First-principles data

When the (303̄1) surface of hexagonal GeMn₃ [P6₃/mmc] is calculated with r2SCAN, the work function Φ is 4.26 eV.
We ran r2SCAN on the (211) surface of CSnV₃ [Pm3̄m] and found that its work function Φ is 4.31 eV.
When the (001) surface of Cu2Sb-type manganese aluminum germanide is calculated with PBEsol, the work function Φ is 4.61 eV.
We ran r2SCAN on the (110) surface of Pt₃Th [Pm3̄m] and found that its work function Φ is 4.20 eV.
We ran r2SCAN on the (100) surface of LiMgN₁₂Ni₂Ti₈ [C2/m] and found that its work function Φ is 4.19 eV.
We ran r2SCAN on the (111̄) surface of As₁₇Fe₇ [C2/m] and found that its work function Φ is 4.77 eV.
When the (331) surface of TiW2Fe [Fm-3m] is calculated with r2SCAN, the work function Φ is 4.22 eV.
When the (103) surface of RuRe2O6 [P42/mnm] is calculated with r2SCAN, the work function Φ is 4.55 eV.
When the (112) surface of CCrMnTi [P4/nmm] is calculated with r2SCAN, the work function Φ is 3.86 eV.
We ran r2SCAN on the (011) surface of AsFeNiSb [P2₁/m] and found that its work function Φ is 4.79 eV.
When the (210) surface of FeMoSi [Pnma] is calculated with r2SCAN, the work function Φ is 4.77 eV.
When the (2-1-12) surface of β-Nb2C [P-31m] is calculated with r2SCAN, the work function Φ is 2.98 eV.